Calculated properties

Se-site-doped 2H-WSe₂ (P63/mmc) with an atomic ratio Sb/(Se + Sb) of 1% (3.2×10²⁰ cm⁻³), bulk layered material, ordered neutral dopants, lattice constants fixed at pristine r2SCAN+rVV10 values, SOC neglected; LAK on r2SCAN+rVV10 geometries (remark: not checked against measurements); energy of the conduction valley at 0.25 of the way from K to H relative to the band edge (undoped host) 0.260 eV; change on doping in the energy of the conduction valley at 0.25 of the way from K to H relative to the band edge 0.005 eV; depth of the valence valley at K below the valence band edge (undoped host) 0.223 eV; change on doping in the depth of the valence valley at K below the valence band edge -0.048 eV
bulk AlSb (F-43m) in which 1.56% of the antimony sites are occupied by sulfur (impurity density 2.7×10²⁰ cm⁻³), periodically arranged neutral impurities, cell dimensions from r2SCAN+rVV10 for the undoped crystal, no spin-orbit interaction; LAK on r2SCAN geometries (remark: not checked against measurements); computed band gap of the undoped host 1.645 eV
tetragonal Al₂SbAs (P4̄m2), Ca_Al defect, ordered alloy; DD-RSH-CAM (remark: a lower state may be missing; a further charge may be stable; this method missed its lab check); highest stable charge 1 e; lowest stable charge -1 e
thermal ALD of Ir on Ir(111) using Ir(hfac)(CO)₂ followed by Si₂H₆, doses: 10 Pa for 2 s then 100 Pa for 10 s, with 5 s purges, hfac: hexafluoroacetylacetonate; a mean-field microkinetic model on rev-vdW-DF2 (worse than guessing on published processes) (remark: this model missed its lab check; the model has no sink for the precursor's carbon, so any that stays limits growth; no growth of Ir, with solid Ir3Si4 favoured; that may be false, as this functional puts deposition too far uphill); net Ir growth per cycle (400 °C) 0.00 atoms/nm²
reaction Hf(N(CH3)2)3Cp(g) + 13/2 SiH2I2(g) → HfSi(s) + SiI4(g) + 4 C2H4(g) + 9/2 SiI2(g) + 3 HCN(g) + 17/2 H2(g); optB88-vdW//rev-vdW-DF2 (remark: this method missed its lab check, putting depositions too far uphill); electronic reaction energy 13.73 eV; reaction free energy with each gas at 1 bar (200 °C) 3.50 eV; reaction free energy with each gas at 1 bar (300 °C) 1.63 eV; reaction free energy with each gas at 1 bar (400 °C) -0.23 eV
GaN, F_N-Cd_Ga complex, charge 0, spin 1/2, about C1 symmetry, nucleus: N with 4 Ga at 1.93 to 1.95 Å, 1.94 Å from the atom with the most spin, the higher in isotropic coupling's size of 2 such; HSE (remark: this charge is never the stable one); net p spin on the atom (in its PAW sphere) 0.045 electrons
reaction of SiH₂I₂ with CH₃CH(CH₃)OH to form SiH₂IOCH(CH₃)₂ and HI in the gas phase; PW6B95-D3(BJ)//ωB97X-D3(BJ) (remark: the same calculation in ωB97M-V missed its lab check on activation energies); activation enthalpy at 298 K (from separated reactants, singlet path) 14.1 kJ/mol
a shorted capacitor of polar (Pca21) Hf0.5Zr0.5O2 (001) between Ti-ended TiN(111) electrodes, 8 cation planes thick, ordered alloy, rock-salt TiN strained to fit the film, abrupt single-domain model, polarization counted from cubic fluorite, with Zr in place of all the outermost cations at its top interface, polarized away from the top interface; spin-polarized r2SCAN+rVV10 on geometries relaxed without spin (remark: the same calculation in HSE06 missed its lab check; the film became distorted at an interface); electron barrier (interface that the polarization points away from) 0.94 eV; electron barrier (interface that the polarization points toward) 0.38 eV; hole barrier (interface that the polarization points away from) 3.64 eV; hole barrier (interface that the polarization points toward) 4.20 eV